Calculated properties

formula & symmetry & method & computed direct gap E$_g$^dir [eV] & computed E$_g$ (with SOC) [eV] & mass density [g/cm3] & energy relative to competing phases [meV atom⁻¹] \\
\hline
La$_2$ZnO$_4$ & Pnma, orthorhombic & HSE06 & 4.40 & 4.36 & 5.60 & 36 \\